Calculated properties

* reaction Ru(dmpd)* + O* → Ru(CH3C(CH2)CHC(CH2)CH2)* + OH* on Ru(10-15), dmpd: 2,4-dimethylpentadienyl: rev-vdW-DF2 (remark: this method puts whole depositions too far uphill) reaction energy with each species adsorbed separately 0.20 eV
* bare W(110), reaction HfCp2Me2 → C12H15Hf* + H* (by C-H scission; HfCp2Me2 = bis(cyclopentadienyl)dimethylhafnium), 1.13 nm² cell: RPBE//r²SCAN+rVV10 (remark: not checked against measurements; other bonds change too) reaction energy before product desorption, relative to the separated reactants, with the surface annealed -1.42 eV